Simulation summary

At the r2SCAN+rVV10 level, a free-standing (001) film of 6 cation layers cut from polar orthorhombic (Pca21) ZrO2 (polar axis c, 1×2 cell, with 1 × (OH⁻ added on the positive face and H⁺ added on the negative face) per 53 Å² cell) (remark: not checked against measurements; includes the effect of the field from its faces' net charge) shows a surface excess stress per side of the slab, parallel to the 5.06 Å cell axis (negative if compressive) of -1.35 N/m, an excess stress per surface transverse to the 5.06 Å cell edge (positive values tensile) of 2.91 N/m and a magnitude of the excess shear stress per face along the 5.06 Å cell edge of 0.35 N/m.
According to optB88-vdW//rev-vdW-DF2, the decomposition of surface-bound C2H5 to surface-bound CH3 and CH2 on aluminum-terminated Al3Ti(110) (remark: not checked against measurements) has a reaction energy E_rxn, non-interacting separate adsorbates of 0.11 eV.
At the RPBE on r2SCAN+rVV10 geometries level, a shorted FeCAP made of (111)-oriented Pca21 Hf0.5Zr0.5O2 and (0001)-oriented, nitrogen-terminated MoN electrodes (6-cation-layer film, cation-ordered, MoN electrodes (NiAs structure) strained to the film's lattice, monodomain, sharp interfaces, polarization referenced to the cubic fluorite phase) (remark: the same calculation in r2SCAN+rVV10 missed its lab check; the electrode is strained by up to 5.4%; an electrode reconstructed; includes any change in the interface's bonding) shows a switching-induced shift of the electron injection barrier (P away from minus toward the electrode) of 0.23 eV.
According to ωB97M-V//r2SCAN+rVV10, H2S on chlorinated r-TiO2(110) with terminal and bridging Cl densities of 2.6 and 2.6 nm⁻² (associative (non-dissociative) adsorption at 0.87 nm⁻²) (remark: not checked against measurements; depends on the slab's thickness) has a ΔE_ads (negative means binding) of -0.90 eV.
According to r2SCAN meta-GGA, an O atom (bonded to 2 In and 1 Ga; 2.47 Å from the defect) at interstitial H (charge -1; as a hydroxyl; nearest metals Ga at 2.4 Å, Zn at 2.6 Å, In at 2.8 Å, Zn at 3.3 Å and Zn at 3.4 Å) in amorphous InGaZnO4 with a low mass density of 4.75 g cm⁻³ (remark: such values missed their lab check; a learned potential made the glass; metals trap two of the electrons, and in HSE06 such forms are almost never as stable as charge +1; includes a lasting rearrangement of the glass) has a ¹⁷O C_Q of 4.44 MHz and an EFG asymmetry parameter η of 0.64.
According to LAK on r2SCAN geometries, bulk Ge (Fd-3m) containing B_Ge defects at a site fraction of 1.85% (8.1×10²⁰ cm⁻³) (non-SOC calculation, ordered array of neutral impurities, host at its undoped r2SCAN lattice constants, conduction band edge defined at L) (remark: not checked against measurements) has a hole–dopant scattering potential (rms matrix element × cell volume) for states 0.64 Å⁻¹ apart and 0.47 eV from the band edge of 7 eV Å³.
At the r2SCAN molecular dynamics level, a recoil event initiated on the silicon sublattice of Si (Fd-3m) (T = 0 K, 144 atoms, CN = 4 (Si), initial velocity along [-0.49 -1 -0.87], 56° off the PKA→bonded neighbor vector, impact parameter b = 1.4 Å to Si 3.6 Å ahead) (remark: not checked against measurements; may be too low, as the damage wasn't relaxed) shows a threshold displacement energy for any permanent damage of 18.0 eV and a threshold displacement energy for Frenkel pair formation (not necessarily involving the struck atom) of 18.0 eV.
According to HSE06 hybrid DFT, N on C's site next to a vacancy of C in C (Fd-3m) (charge -2, spin 1/2, about Cs symmetry, nucleus: C with 4 C at 1.49 to 1.55 Å, 1.49 Å from the atom with the most spin, mean of 2 alike) has a ¹³C isotropic hyperfine parameter a_iso of -15.7 MHz, a dipolar part of the ¹³C hyperfine interaction, (A∥ − A_iso)/2 of 0.82 MHz, a spin density integrated over the atom's Voronoi cell of -0.006 electrons, a spin-up minus spin-down s occupation in the atom's PAW sphere of -0.002 electrons and a p contribution to the site's PAW-sphere spin magnetisation of -0.010 electrons.
According to r2SCAN+rVV10, the reaction OH* + MeSO3H → O3SMe* + H2O (MeSO3H = methanesulfonic acid) on methylated amorphous SiO2 as a model for SiOCH, with 2.8 Si–CH3 nm⁻² and 1.4 OH nm⁻² (lateral cell area: 1.45 nm²) (remark: one patch of a glass that a learned potential made; the saddle covers only part of the step; the slab may have a lower form) has a q_Bader of the reacting Si atom at the transition state of 3.35 e and a q_Bader of the reacting H atom at the transition state of 0.64 e.
According to ωB97M-V//ωB97X-D3(BJ), the reactant complex of the gas-phase abstraction Ru(PhEt)(chd) + OH → Ru(cyclo[CH2CHCHCHCHCH])(PhEt) + H2O (doublet; PhEt: ethylbenzene, chd: 1,3-cyclohexadiene) (remark: not checked against measurements) has a H − H(separated reactants) at 298 K of -146.1 kJ mol⁻¹.
At the r2SCAN+rVV10 level, a top Zr atom (originally bonded to already come out onto the surface, 6.4 Å from its site, and has 6 F) carrying 1 Cl (the surface has 1 F fewer) on fluorinated (-111) facet of m-ZrO2 carrying 18.0 F per square nanometre (after surface restructuring, in a cell of 1.33 nm²) (remark: the surface has many rebuilt forms, and lower ones may exist; the surface is metastable, as it has a lower form) shows a Bader net atomic charge (NAC) of Zr of 2.74 e, an outward relaxation of the Zr atom of 0.00 Å, a shortest Zr–surface bond length of 2.20 Å and a number of unbroken bonds between the Zr atom and the surface of 3.
According to HSE06 on r2SCAN+rVV10 geometries, wurtzite GaN with Sc on 20.8% of the cation sites (stress-free, one quasi-random Ga38Sc10N48 cell, lowest unconstrained path found for polarization reversal in 48 formula units) (remark: not checked against measurements) has a polarization reversal barrier of 89.5 meV per formula unit.
At the r2SCAN meta-GGA level, N at the Σ3 (112)[1-10] symmetric tilt grain boundary of bcc Mo (Γ = 1/0.73 atoms/nm²) (remark: this method missed its lab check) shows an E_seg at the most stable segregation site, relative to an interstitial site in bulk Mo (negative if bound) of -1.46 eV.
At the DFT-LDA level, anatase TiO2:Sn (1 Sn_Ti per 8 f.u.) (film orientation: (001), biaxial strain: -2%, space group: P-42m, axes: ideal anatase cell with a ≤ b, single domain, fixed strain, 0 K) (remark: the same calculation in r2SCAN+rVV10 missed its lab check; its symmetry isn't settled) shows an orientationally averaged static dielectric constant of 29.7, a through-thickness static relative permittivity of 22.1, a total (electronic + ionic) dielectric constant along a of 33.5, a b-axis static k value of 33.5 and a static permittivity εc of 22.1.
According to r2SCAN+rVV10, the reaction MoCl5 → MoCl4* + Cl* at a full inhibitor layer of pyrrole (bound by pyrrole → C4H4N* + ½ H2; 4.7 per nm²) on bare W(110) (1.48 nm² cell) (remark: not checked against measurements) has a reaction energy before product desorption, relative to the separated reactants of -1.41 eV.
At the r2SCAN+rVV10 level, one Ta atom on a free-standing octahedral (1T) HfSe2 monolayer missing one Se atom from its upper face (adsorbed from above) shows a net Bader charge of Ta of 0.30 e, a Hirshfeld magnetic moment of Ta of 0.58 μB, a total spin moment M_tot of 1 μB, a shortest Ta-Se distance of 2.54 Å and a shortest Ta-Hf distance of 2.81 Å.
At the PBEsol + dilute-defect thermodynamics with r2SCAN vibrations level, Al_Sc in AlSc (Pm-3m) (remark: not checked against measurements) shows a log10 of the equilibrium defect concentration per lattice site at 400 °C in the stoichiometric crystal of -6.2, a log10 of the equilibrium defect concentration per lattice site at 400 °C with 0.2 at.% excess Al of -2.7 and a log10 of the equilibrium defect concentration per lattice site at 400 °C with 0.2 at.% excess Sc of -9.7.
According to r2SCAN meta-GGA, V_Ga in alpha-GaN (net magnetization 1 μB (q = -2), 0 μB (q = -3)) has an offset ΔQ of the potential energy curve minima for charge states -2 and -3 of 1.38 amu^½ Å and a max. atomic displacement, -2/-3 of 0.08 Å.
At the r2SCAN+rVV10 level, the reaction O-H* + Sn(OMe)4 → O-Sn(OMe)3* + MeOH (first ligand exchange) on hydroxylated wurtzite ZnO(0001) (5.6 bridging OH nm⁻²) (1.08 nm² slab cell) (remark: this method missed its lab check on barriers; the polar slab has an unscreened field) shows an ETS relative to separated reactants of -2.65 eV and a reverse activation energy from the adsorbed products of 0.06 eV.
At the HSE06 hybrid DFT level, an O vacancy near the interface of amorphous Al2O3 on amorphous InGaZn4O7 (0.2 Å into the amorphous InGaZn4O7 from interface 2) (remark: one site in one model; one charge is only metastable; the glass itself may hold the carrier; a lower structure may be missing; this method missed its lab check) shows a (+2/+1) charge transition level above the a-InGaZn4O7 VBM of 2.71 eV.
According to ωB97M(2)//PBE0-D3(BJ), the gas-phase reaction InH2(OH) → InH + H2O (remark: not checked against measurements) has a ΔH_298K for the reaction of 43.1 kJ mol⁻¹.
At the HSE06-D3(BJ)//r2SCAN+rVV10 level, the reaction H* + H* → H2(g) (recombinative desorption) at the two atoms of one dimer (Si-H and Sn-H) on otherwise clean Si(001)-2×1 (2.36 nm² cell) (remark: not checked against measurements; the surface rearranged as it relaxed) shows a reaction energy to the separated products of 1.25 eV, a reaction energy with products still adsorbed of 1.13 eV and an energy needed to release the adsorbed product into the gas phase of 0.12 eV.
At the r2SCAN molecular dynamics level, one impact of a neutral 25 eV Ar atom on clean Si0.5Ge0.5(100) with the p(2×2) buckled-dimer reconstruction (incident along the normal, aimed at a point 0.1 Å from the middle of the widest gap between the top atoms, on a line that passes 0.51 Å from Ge 2.9 Å below the top and 1.52 Å from Ge 4.3 Å below the top, slab at 0 K, depths below the host's highest atom, negative above it) (remark: one trajectory, not a mean) shows a ΔE_pot(t = 1.2 fs) of -0.03 eV, a ΔE_pot(t = 7.1 fs) of 0.02 eV, a ΔE_pot(t = 13 fs) of 0.31 eV, a ΔE_pot(t = 19 fs) of 1.40 eV, a ΔE_pot(t = 25.2 fs) of 4.53 eV and a ΔE_pot(t = 32.2 fs) of 10.85 eV.
According to r2SCAN+rVV10, initially bare Al(111), after adsorbing 21.8 H per nm² (0.83 nm² cell) (remark: a rebuilt layer, which a real surface needn't reach) has a mean net atomic charge (Bader) of added H with 2 Al neighbours of -0.82 e and a d(H-Al), mean for added H bonded to 2 Al of 1.760 Å.